cubic SnN2 in Pa-3, No. 205 was studied in r2SCAN+rVV10, where its calculated band gap E_g equals 1.63 eV. Within r2SCAN+rVV10, rhombohedral CsK2Ag3As2 in R-3m, No. 166 is found to have a crystal density of 5.05 g/cm3, a decomposition energy ΔE_d (compound minus competing phases) of -22 meV per atom and an E_coh of 2.73 eV/atom. Within DFT (r2SCAN), tetragonal MgZrAl2 in P4/mmm, No. 123 is found to have a crystal density of 3.84 g/cm3, a decomposition energy ΔE_d (compound minus competing phases) of 53 meV per atom, an E_coh of 4.05 eV/atom and an electronic density of states at the Fermi level N(E_F) of 0.27 per eV per atom. tetragonal Fe5SiB2 in I4/mcm, No. 140 was studied in DFT (r2SCAN), where its modulus of elasticity in shear equals 127 GPa and its modulus of elasticity in tension equals 316 GPa. Within r2SCAN's bands fitted to HSE06's (with spin-orbit coupling), CsAg(SeO4)2 in C2/m is found to have a band gap used in the calculation (HSE06 with spin-orbit coupling) of 2.06 eV. a cubic Rh(221) slab in Pm-3m, No. 221 was studied in DFT (r2SCAN), where its specific surface energy equals 0.27 J m⁻². orthorhombic Ba2ZnSe3 in Pnma, No. 62 (temperature: 300) was studied in Boltzmann equation in PBEsol, where its directionally averaged lattice thermal conductivity κ_l at 300 K from the phonon BTE with PBEsol force constants equals 1.32 W/m·K, its PBEsol Boltzmann-transport lattice thermal conductivity κ_l along the lowest-κ direction at 300 K equals 1.01 W/m·K, its PBEsol-BTE phonon thermal conductivity anisotropy factor (maximum/minimum) at T = 300 K equals 1.87, its mean relative phonon linewidth at 300 K (BTE, PBEsol) equals 2.00 % and its κ_C/(κ_P + κ_C) at T = 300 K (PBEsol phonon BTE) equals 12.00 %. orthorhombic PtGaGe in Pnma, No. 62 was studied in DFT (r2SCAN), where its spectral width of the hyperbolic region equals 0.00 eV, its CIELAB chroma C*_ab equals 3, its perceptual lightness L* equals 83, its a* equals 1, its CIE b* equals 3 and its smallest eigenvalue of the plasma frequency tensor equals 4.43 eV. orthorhombic CdInSbTe in Pca2_1, No. 29 (temperature: 600, bands: hse06, carriers: holes, doping: 19) was studied in phonons at Γ and the response to a field (r2SCAN+rVV10), where its low-frequency dielectric constant used as input to AMSET equals 12.7 and its effective POP energy equals 20 meV. calcite-type LuBO3 was studied in hybrid DFT (HSE06), where its calculated band gap E_g equals 6.95 eV. tetragonal Al2SiTe in I-42d, No. 122 was studied in DFT (r2SCAN), where its modulus of elasticity in shear equals 33 GPa and its modulus of elasticity in tension equals 83 GPa. Ag2CdGeS4 in Pmn21 was studied in r2SCAN+rVV10, where its calculated band gap E_g equals 1.07 eV. In the lab, Ag2CdGeS4 (orthorhombic, Pna2_1, Pna21) shows a band gap of 2.32 eV.